r2SCAN run on SrLaSn (P6_3/mmc, No. 194) finished: density of states at the Fermi energy = 0.77 per eV per atom
HSE06 run on Ba2YbReO6 (Fm-3m, No. 225) finished: theoretical smallest direct gap = 0.73 eV
r2SCAN run on Sc2Rh3Pt3 (Pmmm, No. 47) finished: ⟨V_Bader⟩(Sc) = 9.1 Å^3, ⟨V_Bader⟩(Rh) = 16.1 Å^3, ⟨V_Bader⟩(Pt) = 18.4 Å^3
r2SCAN run on Nb14RuPd (Cmmm, No. 65) finished: volume = 17.5 Å3/atom